Computed values

formula, symmetry, case, method, result
pyrochlore indium germanate, -, ε_biax = -0.5% in the (110) plane, MACE-MPA-0 (machine-learned potential), strain-induced change in total energy 0.507 meV atom⁻¹; average in-plane stress (σ_xx + σ_yy)/2 (tensile > 0) -1.502 GPa
Zn₂GeSiN₄, #7, -, r2SCAN+D3(BJ), electron effective mass m* 0.27 mₑ